DFT (r2SCAN) run on Sr5La2Bi2MgAlO9 [Cmmm] finished: volume = 18.9 Å³/atom
DFT (r2SCAN) run on intermetallic Y5Ga2Pb13 [P2/m] finished: volume = 27.5 Å³/atom
r2SCANh run on zinc titanium oxide (Zn2Ti3O8) [C2/m] finished: volume = 11.0 Å³/atom
r2SCAN+rVV10 run on potassium indium antimonide (KInSb4) [C2] finished: volume = 35.9 Å³/atom
DFT (r2SCAN) run on intermetallic IrAl4 [C2/m] finished: volume = 16.8 Å³/atom
DFT (r2SCAN) run on Ti3O2NF3 [Cmmm] finished: volume = 10.7 Å³/atom
r2SCAN+U run on silver manganese vanadium oxide (AgMnVO5) [Pbam] finished: volume = 11.2 Å³/atom
DFT (r2SCAN) run on Er2SiO4Se [Pbcm] finished: volume = 13.6 Å³/atom
DFT (r2SCAN) run on thorium iron carbide (Th11Fe12C18) [I-43m] finished: volume = 14.2 Å³/atom
DFT (r2SCAN) run on CuPN2 [R-3m] finished: volume = 8.9 Å³/atom
DFT (r2SCAN) run on PtAu2Al6 [P-3m1] finished: volume = 17.8 Å³/atom
DFT (r2SCAN) run on BiGeTe3 [R-3] finished: volume = 35.8 Å³/atom
r2SCAN+rVV10 run on calcium zinc bromide (CaZnBr4) [Pnma] finished: volume = 30.8 Å³/atom
DFT (r2SCAN) run on lutetium zinc oxide (Lu2ZnO4) [Fd-3m] finished: volume = 13.4 Å³/atom
DFT (r2SCAN) run on indium sulfide (In4S3) [C2/m] finished: volume = 32.7 Å³/atom
r2SCANh run on barium lead titanium oxide (BaPbTi2O6) [I4mm] finished: volume = 12.9 Å³/atom